Simulation summary

1. AgCuZnSiSe$_{4}$ (I$\bar{4}$), +1% biaxial strain parallel to (100): DFT-PBEsol calculated band gap 0.22 eV